Computed values

BaLa2O4 (Fd-3m); hybrid DFT (HSE06); calculated least direct gap: 4.84 eV
SrCa3O4 (C2/m); DFT (r2SCAN); calculated least direct gap: 4.31 eV
Mg2NbN3 (C2/c); hybrid DFT (HSE06); calculated least direct gap: 3.09 eV; calculated band gap with spin-orbit coupling: 2.38 eV; density: 4.17 g/cm³; energy above competing phases: -131 meV/atom
Rb₂K₁₂Se₇ (R3̄); hybrid DFT (HSE06); calculated least direct gap: 2.95 eV; calculated band gap with spin-orbit coupling: 2.84 eV
CaBi2Se4 (R-3m); hybrid DFT (HSE06); calculated least direct gap: 1.19 eV
CeCd(PO4)2 (I-4m2); hybrid DFT (HSE06); calculated least direct gap: 3.20 eV; calculated band gap with spin-orbit coupling: 3.00 eV
Lu2GeO5 (C2/c); hybrid DFT (HSE06); calculated least direct gap: 5.55 eV; calculated band gap with spin-orbit coupling: 5.53 eV
CdGa₄As₄Se (R3m); hybrid DFT (HSE06); calculated least direct gap: 1.06 eV; density: 5.33 g/cm³; energy above competing phases: 26 meV/atom
BaSr₄O₅ (C2/m); hybrid DFT (HSE06); calculated least direct gap: 4.44 eV
InAsO₃ (R3m); HSEsol; calculated least direct gap: 5.21 eV; density: 5.21 g/cm³; energy above competing phases: 38 meV/atom
AgScSe₂ (P3̄m1); r²SCANh; calculated least direct gap: 2.17 eV; calculated band gap with spin-orbit coupling: 1.44 eV; density: 5.91 g/cm³; energy above competing phases: -6 meV/atom; vs observed: AgScSe2 (orthorhombic, AgErSe2 type, P212121): density = 5.33 g/cm³ (X-ray density)
BaCuCl₃ (Cmcm); hybrid DFT (HSE06); calculated least direct gap: 4.08 eV
Ba₂ZnO₃ (C2/c); r²SCAN0; calculated least direct gap: 5.59 eV; density: 6.24 g/cm³; energy above competing phases: -25 meV/atom
GaAlN2 (P3m1); hybrid DFT (HSE06); calculated least direct gap: 4.21 eV
KLiS (P4/nmm); hybrid DFT (HSE06); calculated least direct gap: 4.19 eV
NbSiO₄ (I4₁/amd); hybrid DFT (HSE06); calculated least direct gap: 2.59 eV; density: 4.83 g/cm³; energy above competing phases: 101 meV/atom